Simulation summary

At the r2SCAN+rVV10 level, C10H10Cl2N2S2Zn (space group C2/c) shows an unsigned quadrupole coupling constant (QCC) of Zn of 1.70 MHz, a highest zero-field quadrupole resonance frequency of the Zn nuclei of 0.509 MHz, an EFG V_zz (S) of 19.7 ×10²¹ V/m², a η_Q(S) of 0.17, an unsigned quadrupole coupling constant (QCC) of S of 33.1 MHz and a highest zero-field quadrupole resonance frequency of the S nuclei of 16.6 MHz. According to r²SCAN, CrTi2Si6 (space group C222, #21) has an unsigned quadrupole coupling constant (QCC) of Cr of 7.48 MHz and a highest zero-field quadrupole resonance frequency of the Cr nuclei of 3.74 MHz. At the r²SCAN level, In2Ni3Sr (space group P6/mmm, #191) shows an unsigned quadrupole coupling constant (QCC) of Ni of 0.501 MHz, a highest zero-field quadrupole resonance frequency of the Ni nuclei of 0.250 MHz, an EFG V_zz (In) of -12.7 ×10²¹ V/m², a η_Q(In) of 0.00, an unsigned quadrupole coupling constant (QCC) of In of 237 MHz and a highest zero-field quadrupole resonance frequency of the In nuclei of 39.5 MHz. At the r²SCAN level, CsTcO4NCl (space group P212121, #19) shows an unsigned quadrupole coupling constant (QCC) of Tc of 61.8 MHz, a highest zero-field quadrupole resonance frequency of the Tc nuclei of 10.1 MHz, an EFG V_zz (N) of -4.38 ×10²¹ V/m², a η_Q(N) of 0.15, an unsigned quadrupole coupling constant (QCC) of N of 2.17 MHz and a highest zero-field quadrupole resonance frequency of the N nuclei of 1.71 MHz. At the r²SCAN level, AlCoZr (space group Pnma, #62) shows an unsigned quadrupole coupling constant (QCC) of Co of 51.3 MHz, a highest zero-field quadrupole resonance frequency of the Co nuclei of 9.89 MHz, an EFG V_zz (Al) of -1.48 ×10²¹ V/m², a η_Q(Al) of 0.71, an unsigned quadrupole coupling constant (QCC) of Al of 5.24 MHz and a highest zero-field quadrupole resonance frequency of the Al nuclei of 1.46 MHz. At the r²SCAN level, ZnPt2Zr2 (space group P4/mbm, #127) shows an unsigned quadrupole coupling constant (QCC) of Zn of 11.9 MHz and a highest zero-field quadrupole resonance frequency of the Zn nuclei of 3.56 MHz. According to r2SCAN+rVV10, ReCsH2Br8 (space group C2/m, #12) has an unsigned quadrupole coupling constant (QCC) of Re of 396 MHz, a highest zero-field quadrupole resonance frequency of the Re nuclei of 105 MHz, an EFG V_zz (H) of 1.43 ×10²¹ V/m², a η_Q(H) of 0.01, an unsigned quadrupole coupling constant (QCC) of H of 0.099 MHz and a highest zero-field quadrupole resonance frequency of the H nuclei of 0.074 MHz. According to r2SCAN+U, Mn2CuO6 (space group P-31m, #162) has an unsigned quadrupole coupling constant (QCC) of Mn of 5.14 MHz, a highest zero-field quadrupole resonance frequency of the Mn nuclei of 1.42 MHz, an EFG V_zz (O) of -7.30 ×10²¹ V/m², a η_Q(O) of 0.42, an unsigned quadrupole coupling constant (QCC) of O of 4.52 MHz and a highest zero-field quadrupole resonance frequency of the O nuclei of 1.31 MHz.